Computed values

NbFeCoSi [F-43m]; r2SCAN meta-GGA; average volume per atom 12.4 A^3/atom